{"compound": "GaBAs2", "space_group": "P3m1", "system": "(11-20) surface, 7.3 Å film", "method": "r²SCAN", "specific surface energy [J m⁻²]": 0.46}
{"compound": "Y2InSn2 (100)", "space_group": "P4/mbm, No. 127", "system": "7.7 Å film", "method": "r²SCAN", "specific surface energy [J m⁻²]": 0.75}
{"compound": "Co5PdNi6 (010)", "space_group": "Cmmm, No. 65", "system": "15.7 Å film", "method": "PET-OMat-S (machine-learned potential)", "specific surface energy [J m⁻²]": 2.58}
{"compound": "Ti3Co5Al2 (110)", "space_group": "P4/mmm, No. 123", "system": "8.2 Å film", "method": "PET-OMat-S (machine-learned potential)", "specific surface energy [J m⁻²]": 1.84}
{"compound": "Sr3Bi2 (11-20)", "space_group": "P-3m1, No. 164", "system": "8.4 Å film", "method": "r²SCAN+SOC", "remark": "doubtful: it includes the strain energy of another functional's geometry", "specific surface energy [J m⁻²]": 0.53}
{"compound": "Hf4ZrC5 (110)", "space_group": "I4/m, No. 87", "system": "10.3 Å film", "method": "PET-OMat-S (machine-learned potential)", "specific surface energy [J m⁻²]": 2.56}
{"compound": "Be2Hf (11-20)", "space_group": "P6/mmm, No. 191", "system": "11.3 Å film", "method": "MS0", "remark": "doubtful: it includes the strain energy of another functional's geometry", "specific surface energy [J m⁻²]": 2.67}
{"compound": "beta′-TiNi2Al (110)", "system": "4.1 Å film", "method": "MEAM (force field)", "specific surface energy [J m⁻²]": 1.93}
{"compound": "Ti3MoRh2 (110)", "space_group": "P4/mmm, No. 123", "system": "8.8 Å film", "method": "HSE12s", "remark": "doubtful: it includes the strain energy of another functional's geometry", "specific surface energy [J m⁻²]": 2.34}
{"compound": "epsilon-Au3In (001)", "system": "10.3 Å film", "method": "r²SCAN", "specific surface energy [J m⁻²]": 0.62}
{"compound": "MgCdZnS3 (010)", "space_group": "Imm2, No. 44", "system": "7.9 Å film", "method": "LDA", "remark": "doubtful: it includes the strain energy of another functional's geometry", "specific surface energy [J m⁻²]": 0.67}
{"compound": "wolframite InTaO4 (001)", "space_group": "P2/c, No. 13", "system": "5.2 Å film", "method": "MACE-MPA-0+D3(BJ) (machine-learned potential)", "specific surface energy [J m⁻²]": 1.38}
{"compound": "AuIn6Bi2 (110)", "space_group": "P2/m, No. 10", "system": "7.6 Å film", "method": "r²SCAN", "specific surface energy [J m⁻²]": 0.34}
{"compound": "InGa2P2Sb (100)", "space_group": "Imm2, No. 44", "system": "8.1 Å film", "method": "GGA-PBEsol", "specific surface energy [J m⁻²]": 0.56}
{"compound": "YbRu2Si2", "space_group": "I4/mmm", "system": "(100) surface, 6.2 Å film", "method": "r²SCAN+rVV10", "remark": "doubtful: it includes the strain energy of another functional's geometry", "specific surface energy [J m⁻²]": 2.40}
{"compound": "CuZnAs (11-20)", "space_group": "P6_3mc, No. 186", "system": "8.2 Å film", "method": "SCAN+rVV10", "remark": "doubtful: it includes the strain energy of another functional's geometry", "specific surface energy [J m⁻²]": 0.91}
{"compound": "CuCdAlS3 (010)", "space_group": "Cm, No. 8", "system": "7.6 Å film", "method": "r²SCAN+D3(BJ)-ATM", "remark": "doubtful: it includes the strain energy of another functional's geometry", "specific surface energy [J m⁻²]": 0.62}
{"compound": "ScAg2Zn (110)", "space_group": "Cmcm, No. 63", "system": "10.2 Å film", "method": "GGA-PBEsol", "specific surface energy [J m⁻²]": 1.15}
{"compound": "La5FeAg2 (010)", "space_group": "Pbam, No. 55", "system": "12.2 Å film", "method": "PET-OMat-S (machine-learned potential)", "specific surface energy [J m⁻²]": 0.52}
{"compound": "Nb2PdAl3 (10-10)", "space_group": "P6_3/mmc, No. 194", "system": "9.0 Å film", "method": "vdW-DF-C09", "remark": "doubtful: it includes the strain energy of another functional's geometry", "specific surface energy [J m⁻²]": 2.44}
{"compound": "Cu2CdSiS4 (100)", "space_group": "I-42m, No. 121", "system": "8.1 Å film", "method": "r²SCAN+SOC", "specific surface energy [J m⁻²]": 0.94}
{"compound": "NiAl5 (10-10)", "space_group": "P-3m1, No. 164", "system": "9.8 Å film", "method": "LDA", "remark": "doubtful: it includes the strain energy of another functional's geometry", "specific surface energy [J m⁻²]": 1.18}
{"compound": "CuGaSTe (010)", "space_group": "Cc, No. 9", "system": "12.0 Å film", "method": "BEEF-vdW", "remark": "doubtful: it includes the strain energy of another functional's geometry", "specific surface energy [J m⁻²]": 0.34}
{"compound": "K2IrCl2Br4 (110)", "space_group": "C2/m, No. 12", "system": "11.5 Å film", "method": "r²SCAN", "specific surface energy [J m⁻²]": 0.09}